r2SCAN meta-GGA gives trigonal RbAl(SeO<sub>4</sub>)<sub>2</sub> [#147] an energy separation between the two highest valence bands of 0.00 eV.
r2SCAN+rVV10 shifted to the HSE06 gap gives rhombohedral BiAuTe<sub>2</sub> [#166] a theoretical offset of the absorption onset above the band gap of 0.37 eV, an absorption threshold for vertical transitions at α = 10 μm⁻¹ of 1.92 eV, a coefficient of direct absorption for 589 nm light of 21 per μm and an ideal solar cell efficiency for a 0.5 μm thick absorber with direct absorption only of 20.9 %.
HSE06 hybrid DFT gives monoclinic Rb<sub>2</sub>CdThS<sub>4</sub> [#10] a theoretical band gap of 2.86 eV.
r2SCAN meta-GGA predicts that cubic TaSBr [#216] has a Ta 5d orbital occupancy per atom of 3.9, an occupied Ta 5d band center relative to the valence band maximum of -3.32 eV, a S 3p orbital occupancy per atom of 4.4, an occupied S 3p band center relative to the valence band maximum of -4.24 eV, a Br 4p orbital occupancy per atom of 5.3 and an occupied Br 4p band center relative to the valence band maximum of -4.61 eV.